Simulation summary

rhombohedral Al2PAs [R3m] by evGW0@r2SCAN => calculated smallest direct gap 3.165 eV
monoclinic C10H12N2 [Cc], at 0.5 gigapascals by HSE06+D3(BJ) => calculated smallest direct gap 3.861 eV
rhombohedral SnSc6Te10 [R-3m], (0001)-plane biaxial strain: +3%, cell clamped out of plane by rev-vdW-DF2 => calculated smallest direct gap 0.752 eV
C2N2S3 [Pnma] by HSE06+D3(BJ) => calculated smallest direct gap 3.787 eV
trigonal Mg5ZnSe3Te3 [P3m1], (11-20) in-plane biaxial strain of -0.75% by TPSSh => calculated smallest direct gap 2.508 eV
triclinic C16H10O4S10 [P-1] by TPSSh => calculated smallest direct gap 1.389 eV
monoclinic CsUO3Br [P2_1/m], uniaxially strained by +3% along [010] by DD-r2SCANH => calculated smallest direct gap 4.902 eV
tetragonal CSe2 [P4_2/mnm], at 1.5 gigapascals by HSEsol => calculated smallest direct gap 2.482 eV
tetragonal LiLuO2 [I4_1/amd], (110)-plane biaxial strain: +1.5%, cell clamped out of plane by r2SCANh => calculated smallest direct gap 5.375 eV
Hg3Zn3Se4Te2 [Cm], +0.8% biaxial strain in the (100) plane by DFT-r2SCAN => calculated smallest direct gap 0.285 eV
orthorhombic S [C222_1] by DFT (LDA) => calculated smallest direct gap 1.937 eV
cubic Ba2LaSbO6 [Fm-3m], same cell size and shape as Ba2TbSbO6 by r2SCAN0 => calculated smallest direct gap 7.214 eV
orthorhombic Cs3RbOI2 [Immm] by DFT-HSE06 => calculated smallest direct gap 1.980 eV
CO2 [P42/mnm] by mTASK => calculated smallest direct gap 10.13 eV
BaSrInSbO6 [F-43m] by DFT-HSE06 => calculated smallest direct gap 2.824 eV
rhombohedral Cd3ZnS4 [R-3m], at 8 gigapascals by B1WC => calculated smallest direct gap 1.051 eV, median energy of the optical transitions 5.849 eV